First-principles data

Calculations on the (21-1) facet of CaYAlSiO<sub>6</sub> [Pc] with r²SCAN yield an E<sub>surf</sub> of 1.53 J m-2.
With r²SCAN, we obtain for Sr<sub>2</sub>Ti<sub>3</sub>O<sub>8</sub> [Pmmn] a K<sub>0</sub> of 123 GPa.
With r²SCAN, we obtain for Mn3Co4Ga [I4/mmm] a crystal density of 8.54 g/cm3, an E<sub>hull</sub> (compound itself excluded from the hull) of 44 meV atom⁻¹, a cohesive energy of 4.08 eV/atom and a N(E<sub>F</sub>) of 0.62 per eV per atom.
Calculations on KTlO2 [P63/mmc] with GW (G0W0 from r2SCAN) yield a calculated electronic band gap of 2.21 eV.
With phonons alone in r2SCAN, at 300 K, we obtain for Sc2ZrN3 [C2/m] (spin-orbit: if heavy) a ρ<sub>ph</sub>(300 K) from r2SCAN with any SOC correction of 11.12 μΩ·cm and an electronic mean free path ℓ at T = 300 K from r²SCAN, with any spin–orbit coupling correction included of 12.8 nm.
Calculations on Mg<sub>2</sub>Ni<sub>3</sub>O<sub>8</sub> [C2/m] with r2SCAN+U yield a magnetic moment of 0.00 μB/atom.
With r²SCAN, we obtain for Mg<sub>2</sub>ZrSn [P4/nmm] an E<sub>form</sub> of -0.16 eV/atom.
With QSGW with the vertex, we obtain for arsenopyrite-type RuSbS a QP energy gap at the vertex-corrected QSGW level of 1.30 eV and a smallest direct gap in vertex-corrected quasiparticle self-consistent GW of 1.42 eV.
Calculations on K<sub>3</sub>VO<sub>4</sub> [I-42m] with r²SCAN yield a magnetic moment of 0.00 μB/atom.
With r²SCAN, we obtain for Fe8Si [I4/mmm] a maximum local moment m<sub>max</sub> of 2.74 μB, a saturation magnetisation μ_0M_s of 2.28 T, a magnitude of the spin polarisation of the Fermi-level density of states of 38 % and a magnetic energy difference ΔE = E<sub>other</sub> − E<sub>FM</sub> (lowest-energy other order) of 216 meV per magnetic atom.
With anisotropic Eliashberg theory in PBEsol, we obtain for MoRu<sub>3</sub> [P6<sub>3</sub>/mmc] a critical temperature within the anisotropic Migdal–Eliashberg formalism of 5.3 K.
Calculations on chalcopyrite CdSiAs<sub>2</sub> with r²SCAN yield an E<sub>form</sub> of -0.20 eV/atom. Experimentally, it has a formation enthalpy of -74.5 kJ/mol.